According to B3LYP-D3(BJ), (HF)2(HBr)(CH3OH)(CH3SH) has a maximum H–F bond elongation of 8.50 pm. At the B3LYP-D3(BJ) level, (HF)3(H2S)(NH2F) shows a maximum H–F bond elongation of 10.6 pm.